According to r²SCAN+rVV10, an N atom (bonded to 2 C, and to Pt of the surface) of intact adsorbed pyridine on bare Pt(111) surface (adsorbed at an areal density of 0.94/nm²) has an interatomic distance between bonded N and C atoms of 1.39 Å, a bond length between adsorbate N and surface Pt of 2.13 Å and a height h above the top non-H atom of the adsorbate-free slab of 2.1 Å.
At the r²SCAN+rVV10//rev-vdW-DF2 level, MoO2I* → MoOI* + O* on the Si-terminated Mo5Si3(110) surface (remark: this method puts whole depositions too far uphill) shows a reaction energy with each species adsorbed separately of -0.48 eV.